Formula	Case	Theory	Remark	Cluster net charge from Bader analysis [e]	Adhesion energy relative to the free cluster frozen in its supported geometry (positive = bound) [eV]
a 3-atom Cu cluster on bare C54-TiSi2(001)	lowest form found, including any reaction with the surface	r²SCAN+rVV10	may include a change of the surface itself; it reacts with the surface, and a lower structure may well be missing; the thin slab distorts; the surface is metastable, as it has a lower form	-1.42	10.82